Crystal, Space group, System, Method, "O LVM energy (lowest of 3 modes, fixed host) [meV]", "O LVM energy (middle of 3 modes, fixed host) [meV]", Highest O vibrational frequency ħω in the rigid-lattice approximation [meV]
PtAl2, Fm-3m, "interstitial O, most stable site, O next to 3 Al, host Pt displaced off the lattice sites", r2SCAN, 34, 52, 54
VSi2, P6222, "interstitial O, another low site, O next to 2 Si and 2 V, 1.66 Å from the nearest ideal Si site", r2SCAN, 58, 59, 76